Simulation summary

r2SCAN-D4//ωB97X-D3(BJ) run on appearance of H⁺ from gaseous GeH2F2 under electron impact (co-products: GeHF2 + 2 e⁻) (remark: not checked against measurements) finished: minimum energy thermochemically required for the reaction at 0 K = 16.99 eV
ωB97M-V//ωB97X-D3(BJ) run on gas-phase dissociative ionization e⁻ + BMe2F → BMe2 + F⁺ + 2 e⁻ (remark: not checked against measurements) finished: minimum energy thermochemically required for the reaction at 0 K = 24.78 eV
CCSD(T)//ωB97X-D3(BJ) run on appearance of O⁺ from gaseous GeOCl under electron impact (co-products: GeCl + 2 e⁻) (remark: not checked against measurements) finished: minimum energy thermochemically required for the reaction at 0 K = 17.57 eV
ωB97M-V//ωB97X-D3(BJ) run on gas-phase electron-impact dissociative ionization e + H2S2 → SH⁺ + SH + 2e, parent molecule: disulfane (remark: not checked against measurements) finished: minimum energy thermochemically required for the reaction at 0 K = 13.11 eV